Calculated properties

Calculations on the band of the bend of OH bonded to Si (2 modes per cell) at the reacting site after the step O-H* + Si(nPr)(OMe)3 → O-Si(nPr)(OMe)2* + MeOH on amorphous SiO2 surface with 4.1 OH groups per nm² (cell covering 1.5 square nanometres) with r2SCAN+rVV10 (remark: such values missed their lab check in r2SCAN+rVV10; one small patch, and a learned potential made the glass; the product may have lower forms) yield a harmonic frequency ω of the band's lowest-frequency mode of 1038 1/cm, a highest harmonic normal-mode frequency within the band of 1063 1/cm, a harmonic vibrational wavenumber for light polarised along the surface normal of 1062 1/cm and a band position (harmonic, electric vector parallel to the surface) of 1051 1/cm.